Q: What does DD-r2SCAN give for a Fe_Y center in C-type yttrium oxide (on the Y site with 6 O neighbours at a mean 2.28 Å, net spin 5 μB at charge 0 and 4 μB at charge -1) (remark: the host also self-traps holes; such values missed their lab check)?
A: The vertical transition energy for radiative hole capture, initial charge state -1 is 2.80 eV and the E_opt (vertical), hole photoionization to the valence band from charge 0 is 5.44 eV.

Task: estimate the HISS result for a Co_Ga center in monoclinic gallium oxide (on the Ga site with 6 O neighbours at a mean 2.00 Å, net spin 0 μB at charge 0 and 1 μB at charge -1, in a metastable form at charge -1) (remark: the spin is unsure; a lower electronic state was found; the host also self-traps holes; such values missed their lab check).
Answer: vertical transition energy for radiative hole capture, initial charge state -1 2.03 eV and E_opt (vertical), hole photoionization to the valence band from charge 0 5.07 eV

Task: estimate the HISS result for the (F_O + Fᵢ) complex in IGZO (space group #10) (with its cations ordered, on the O site with 2 Ga + 2 Zn neighbours at a mean 1.99 Å, net spin 1 μB at charge +1 and 0 μB at charge 0) (remark: such values missed their lab check).
Answer: vertical emission energy for radiative capture of an electron by the defect in charge state +1 1.29 eV and E_opt (vertical), hole photoionization to the valence band from charge +1 2.76 eV

Task: estimate the DFT (r2SCAN) result for the (N_O + N_O) complex in monoclinic hafnium oxide (space group #14) (on the O site with 3 Hf neighbours at a mean 2.08 Å and the O site with 3 Hf neighbours at a mean 2.08 Å, net spin 1 μB at charge +3 and 2 μB at charge +2, in a metastable form at charge +2) (remark: it has rearranged away from the named sites; such energies were too low in their lab check).
Answer: vertical emission energy for radiative capture of an electron by the defect in charge state +3 1.70 eV and E_opt (vertical), electron photoionization to the conduction band from charge +2 4.34 eV

Q: What does HISS give for the (C_Si + V_O) complex in alpha-quartz silica (space group #154) (net spin 1 μB at charge +1 and 0 μB at charge 0, in a metastable form at charge +1) (remark: one charge is never the lowest (negative U); such values missed their lab check)?
A: The vertical emission energy for radiative capture of an electron by the defect in charge state +1 is 1.72 eV, the E_opt (vertical), electron photoionization to the conduction band from charge 0 is 8.74 eV, the vertical transition energy for radiative hole capture, initial charge state 0 is 0.23 eV and the E_opt (vertical), hole photoionization to the valence band from charge +1 is 7.26 eV.

Task: estimate the DD-r2SCAN result for interstitial C in diamond cubic Si (space group Fd-3m) (net spin 0 μB at charge 0 and 1 μB at charge -1) (remark: such values missed their lab check).
Answer: vertical emission energy for radiative capture of an electron by the defect in charge state 0 0.14 eV, E_opt (vertical), electron photoionization to the conduction band from charge -1 0.37 eV, vertical transition energy for radiative hole capture, initial charge state -1 0.78 eV and E_opt (vertical), hole photoionization to the valence band from charge 0 1.01 eV

Q: What does DFT (r2SCAN) give for interstitial C in 3C-SiC (space group F-43m) (net spin 0 μB at charge +2 and 1 μB at charge +1) (remark: such energies were too low in their lab check)?
A: The vertical emission energy for radiative capture of an electron by the defect in charge state +2 is 0.55 eV, the E_opt (vertical), electron photoionization to the conduction band from charge +1 is 1.51 eV, the vertical transition energy for radiative hole capture, initial charge state +1 is 0.22 eV and the E_opt (vertical), hole photoionization to the valence band from charge +2 is 1.17 eV.

Task: estimate the HISS result for an Y_Ge center in tetragonal germanium dioxide (net spin 2 μB at charge +1 and 1 μB at charge 0) (remark: such values missed their lab check).
Answer: vertical emission energy for radiative capture of an electron by the defect in charge state +1 2.72 eV and E_opt (vertical), hole photoionization to the valence band from charge +1 2.32 eV

Task: estimate the HISS result for Hg on Sn's site in rutile SnO2 (space group P42/mnm) (net spin 2 μB at charge 0 and 1 μB at charge -1) (remark: such values missed their lab check).
Answer: vertical emission energy for radiative capture of an electron by the defect in charge state 0 1.16 eV, E_opt (vertical), electron photoionization to the conduction band from charge -1 2.89 eV, vertical transition energy for radiative hole capture, initial charge state -1 1.16 eV and E_opt (vertical), hole photoionization to the valence band from charge 0 2.89 eV

Q: What does HISS give for a Se_O center in bixbyite indium oxide (net spin 1 μB at charge +3 and 0 μB at charge +2, in a metastable form at charge +3) (remark: it has rearranged away from the named sites; one charge is never the lowest (negative U); such values missed their lab check)?
A: The vertical emission energy for radiative capture of an electron by the defect in charge state +3 is 2.24 eV.

Q: What does DFT (r2SCAN) give for the (V_Zn + Hᵢ) complex in zinc oxide (net spin 1 μB at charge 0 and 0 μB at charge -1) (remark: depends on the cell's size; such energies were too low in their lab check)?
A: The vertical emission energy for radiative capture of an electron by the defect in charge state 0 is 0.80 eV and the E_opt (vertical), hole photoionization to the valence band from charge 0 is 0.46 eV.

Q: What does DFT (r2SCAN) give for a Be_Zr center in monoclinic zirconia (net spin 1 μB at charge -1 and 0 μB at charge -2) (remark: it has rearranged away from the named sites; one charge is never the lowest (negative U); such energies were too low in their lab check)?
A: The vertical emission energy for radiative capture of an electron by the defect in charge state -1 is 2.62 eV.